Simulation summary

Within r²SCAN, the (110) surface of Sc4Te4Se in C2/m (7.5 Å film) is found to have a workfunction of 3.81 eV. The (100) surface of HfRuPtSi2 in I-4m2 (thickness t = 3.9 Å) was studied in LDA, where its workfunction equals 4.85 eV. Within r²SCAN, a (11-20) film of Zr2InN (about 10 Å thick (on the ordered crystal's own axes)) is found to have a workfunction of 3.34 eV. The (10-11) surface of Ca4Ga2Al in R-3m (thickness t = 8.7 Å) was studied in MS0, where its workfunction equals 2.78 eV. A (100) film of Zr2ZnIn (about 11 Å thick ({110} on the underlying tetragonal axes), with Sn for the outermost In) was studied in HSE06, where its workfunction equals 3.90 eV. The (101) surface of CaPt2GaSn in P4/nmm (thickness t = 7.9 Å) was studied in rVV10, where its workfunction equals 3.58 eV. The (100) surface of HfPt2Cu in I4/mmm (thickness t = 5.9 Å) was studied in PBEsol, where its workfunction equals 4.66 eV. Within r²SCAN-L, a (10-11)-oriented slab of Fr2BiF6 (slab thickness of about 8 Å, indexed in the ordered cell, F atoms nearest the surface replaced with Br) (remark: doubtful) is found to have a workfunction of 6.39 eV. Within HISS+SOC, a (100)-oriented slab of Pd2ZnIn2 (slab thickness of about 10 Å, indexed in the ordered cell, In atoms nearest the surface replaced with Mg) is found to have a workfunction of 3.83 eV. The (001) surface of Ni2Cu in I41/amd (thickness t = 20.9 Å) was studied in r²SCAN, where its workfunction equals 4.82 eV. A (100)-oriented slab of Sc2AlN3 (around 11 Å thick, {211} surface in the parent cubic setting) was studied in LDA (remark: doubtful), where its workfunction equals 3.83 eV. A (10-10) film of CuSe2 (about 10 Å thick) was studied in HSE06, where its workfunction equals 5.37 eV. The (11-20) surface of NaZr2AsTe2 in R-3m (thickness t = 5.9 Å) was studied in rMS-RPBEl, where its workfunction equals 3.81 eV. Within LDA, the (010) surface of NbPtSi in Pnma (3.8 Å film) is found to have a workfunction of 4.61 eV. Within PBEsol, a (110)-oriented slab of SrLa2 (thickness ~8 Å, Ca replacing the outermost Sr atoms) is found to have a workfunction of 2.89 eV. Within PBEsol, the (110) surface of Ti2CO in I41/amd (thickness t = 9.0 Å) is found to have a workfunction of 3.18 eV. Within HSE06, the (11-20) surface of Ti2TaNbC3 in R3m (thickness t = 7.7 Å) is found to have a workfunction of 3.36 eV. Within LDA, the (100) surface of Mn2B in I4/mcm (thickness t = 5.0 Å) (remark: doubtful: the pseudopotential, basis or grid may have caused an error) is found to have a workfunction of 2.95 eV. Within LDA, the (110) surface of TaMoNiAl in F-43m (10.8 Å film) is found to have a workfunction of 4.69 eV. Within r²SCAN, the (110) surface of TiNb2Mo in Fm-3m (9.1 Å film) is found to have a workfunction of 4.45 eV. The (10-10) surface of Ba2CuZn in P63/mmc (thickness t = 11.5 Å) was studied in PBEsol, where its workfunction equals 2.61 eV. The (10-10) surface of AgAl5 in P-3m1 (7.4 Å film) was studied in r²SCAN+SOC, where its workfunction equals 4.25 eV. A (110) film of MgInSnBi (about 7 Å thick (on the ordered crystal's own axes), with Pb for the outermost In) was studied in HSE06, where its workfunction equals 3.97 eV. Within PBEsol, the (111) surface of L12 ScRh3 (thickness t = 4.5 Å) is found to have a workfunction of 4.50 eV.